H_i in the interfacial region of HfSiO4 on Si(001), 7.6 Å into the amorphous HfSiO4 from interface 2, the lower (001) face of Si against HfSiO4, bonded to 1 O at charge +1, bonded to 1 Si at charge -1 by r2SCAN meta-GGA (remark: one site in one model; shallow levels aren't counted) -> stable charge state at the Si VBM 1 e, stable defect charge at the n-type limit of the Si gap (E_F = E_CBM) -1 e